a search for hops corrected in HSE06 (with a learned potential, which alone relaxed some or all structures) gives Li10Mg9Ta4O24 [P1] (remark: here with no correction for the supercell's size) a HSE06 migration barrier of interstitial Cu along the lowest-energy path of 2.93 eV.
a search for hops corrected in HSE06 (with a learned potential, which alone relaxed some or all structures) predicts that InMoO4 [Cmmm] has a HSE06 migration barrier of interstitial Cu along the lowest-energy path of 0.33 eV.
a search for hops corrected in HSE06 (with a learned potential, which alone relaxed some or all structures) predicts that Rb2V3O8 [P4bm] (ion: Cu, by: interstitial, directions: 1) has a HSE06 migration barrier of interstitial Cu along the lowest-energy path of 1.21 eV.
HSE06 (on a learned potential's structures, which DFT didn't relax again where its forces were small, with any size correction from that potential's own relaxations, and in HSE06's lattice) predicts that Cs3Rb(SO4)Te [Pmc21] (ion: Cu, by: interstitial, directions: 1) has a HSE06 migration barrier of interstitial Cu along the lowest-energy path of 1.15 eV.
HSE06 (on a learned potential's structures, which DFT didn't relax again where its forces were small, with any size correction from that potential's own relaxations, and in HSE06's lattice) gives Ca5MgHfO8 [Immm] (ion: Cu, by: interstitial, directions: 1) (remark: here with no correction for the supercell's size) a HSE06 migration barrier of interstitial Cu along the lowest-energy path of 2.02 eV.
HSE06 (on a learned potential's structures, which DFT didn't relax again where its forces were small, with any size correction from that potential's own relaxations, and in HSE06's lattice) gives Mg2Sc2Sn2O9 [P-3] a HSE06 migration barrier of interstitial Cu along the lowest-energy path of 1.01 eV.
a search for hops corrected in HSE06 (with a learned potential, which alone relaxed some or all structures) predicts that HfB2O5 [P21/c] (ion: Cu, by: interstitial, directions: 1) has a HSE06 migration barrier of interstitial Cu along the lowest-energy path of 4.24 eV.
a search for hops corrected in HSE06 (with a learned potential, which alone relaxed some or all structures) predicts that Ni6V2O9 [R-3] (ion: Cu, by: interstitial, directions: 1) has a HSE06 migration barrier of interstitial Cu along the lowest-energy path of 3.19 eV.
a search for hops corrected in HSE06 (with a learned potential, which alone relaxed some or all structures) predicts that LuGaO3 [P63cm] has a HSE06 migration barrier of interstitial Cu along the lowest-energy path of 0.49 eV.
HSE06 (on a learned potential's structures, which DFT didn't relax again where its forces were small, with any size correction from that potential's own relaxations, and in HSE06's lattice) predicts that Y3Si6N11 [P4bm] (ion: Cu, by: interstitial, directions: 1) has a HSE06 migration barrier of interstitial Cu along the lowest-energy path of 3.13 eV.
a search for hops corrected in HSE06 (with a learned potential, which alone relaxed some or all structures) predicts that rhombohedral samarium orthoaluminate (ion: Cu, by: interstitial, directions: 1) (remark: here with no correction for the supercell's size) has a HSE06 migration barrier of interstitial Cu along the lowest-energy path of 0.79 eV.
a search for hops corrected in HSE06 (with a learned potential, which alone relaxed some or all structures) predicts that La4Ti3O12 [P21/c] (ion: Cu, by: interstitial, directions: 1) has a HSE06 migration barrier of interstitial Cu along the lowest-energy path of 2.83 eV.
HSE06 (on a learned potential's structures, which DFT didn't relax again where its forces were small, with any size correction from that potential's own relaxations, and in HSE06's lattice) gives MgZn6O7 [R3] (ion: Cu, by: interstitial, directions: 1) a HSE06 migration barrier of interstitial Cu along the lowest-energy path of 0.93 eV.
a search for hops corrected in HSE06 (with a learned potential, which alone relaxed some or all structures) predicts that pyrochlore manganese pyroantimonate (ion: Cu, by: interstitial, directions: 1) has a HSE06 migration barrier of interstitial Cu along the lowest-energy path of 2.02 eV.
HSE06 (on a learned potential's structures, which DFT didn't relax again where its forces were small, with any size correction from that potential's own relaxations, and in HSE06's lattice) predicts that 27R-carborundum [R3m] has a HSE06 migration barrier of interstitial Cu along the lowest-energy path of 1.73 eV.
a search for hops corrected in HSE06 (with a learned potential, which alone relaxed some or all structures) predicts that SrGe4O9 [P321] (ion: Cu, by: interstitial, directions: 1) (remark: here with no correction for the supercell's size) has a HSE06 migration barrier of interstitial Cu along the lowest-energy path of 1.13 eV.